First-principles data

adsorbed WCl6 on alpha-quartz SiO2(0001), 9.7 geminal SiOH/nm², associative (non-dissociative) adsorption at 0.70 nm⁻² by ωB97M-V//r2SCAN+rVV10 (remark: the same calculation in r2SCAN+rVV10 missed its lab check) → binding energy to the surface (negative if bound) -0.46 eV
Pt(MeCp)Me3 adsorbed on bare Si(100), with buckled dimers (p(2×2)), associative (non-dissociative) adsorption at 0.85 nm⁻² by rev-vdW-DF2//r2SCAN+rVV10 (remark: the same calculation in r2SCAN+rVV10 missed its lab check; partly dissociated, with a bond stretched by over 18%; at best metastable, as a reacted form is lower in r2SCAN+rVV10) → binding energy to the surface (negative if bound) -1.61 eV
EtSH adsorbed on bare monoclinic HfO2(-111), associative (non-dissociative) adsorption at 0.76 nm⁻² by ωB97M-V//r2SCAN+rVV10 (remark: not checked against measurements; at best metastable, as a reacted form is lower in r2SCAN+rVV10) → binding energy to the surface (negative if bound) -1.15 eV
Me2S2 adsorbed on hydroxylated α-Al2O3(0001), with 15.3 bridging OH per nm², associative (non-dissociative) adsorption at 0.73 nm⁻² by ωB97M-V//r2SCAN+rVV10 (remark: not checked against measurements) → binding energy to the surface (negative if bound) -0.61 eV